At the optB88-vdW level, LaRu₂Cd₂B in P4/mmm shows an E_f of -0.1 eV per atom. At the PBE level, Li₄Fe₂SiGe in P-3m1 shows an E_f of 0.0 eV per atom. According to r2SCAN, Ru₃Co₅Si₈ in Cm (remark: doubtful: it includes the strain energy of another functional's geometry) has an E_f of -0.5 eV per atom. According to vdW-DF-cx, TiZrGe in Cmcm has an E_f of -0.7 eV per atom. At the LDA level, a 2D sheet of MoWTe₄ (remark: doubtful) shows an E_f of -0.1 eV per atom. According to PBE+D3(BJ), CdSnO₂ in P4/nmm has an E_f of -1.0 eV per atom. According to MACE-MPA-0 (machine-learned potential), ZrTa5N6 in C2/m has an E_f of -1.1 eV per atom. At the PBE+U level, NaCoTiO4 in Pnma shows an E_f of -2.4 eV per atom.